Calculated properties

At the MS-PBEl level, MgPZr3 [Pm-3m] shows a formation enthalpy of -0.37 eV atom⁻¹. At the LDA level, Cd3SeTe2 [Immm] (remark: doubtful: it includes the strain energy of another functional's geometry) shows a formation enthalpy of -0.28 eV atom⁻¹. According to vdW-DF2, LuAuSi [P63mc] (remark: doubtful: it includes the strain energy of another functional's geometry) has a formation enthalpy of -0.45 eV atom⁻¹. According to r2SCAN+SOC, AuInZr [P63mc] has a formation enthalpy of -0.58 eV atom⁻¹. According to PET-OMAD-S (machine-learned potential), AgPdSc2 [Fm-3m] has a formation enthalpy of -0.60 eV atom⁻¹. According to HSE06, AsRbSe3 [Immm] has a formation enthalpy of -0.49 eV atom⁻¹. According to LAK, LaNbO8Si2 [I-4m2] (remark: doubtful: it includes the strain energy of another functional's geometry) has a formation enthalpy of -3.06 eV atom⁻¹. At the LDA level, LiMgNaSe2 [I-4m2] shows a formation enthalpy of -1.14 eV atom⁻¹. At the SevenNet-0 (machine-learned potential) level, N2VZr [Pmma] shows a formation enthalpy of -1.20 eV atom⁻¹. At the r2SCAN level, BNaS4Si [I-4] shows a formation enthalpy of -0.81 eV atom⁻¹. According to PET-MAD-S 1.6+D3(BJ) (machine-learned potential), Cs2HIRb2Te [Imm2] has a formation enthalpy of -1.15 eV atom⁻¹. At the PBEsol level, HfMg3N6Zr2 [C2/m] shows a formation enthalpy of -1.51 eV atom⁻¹.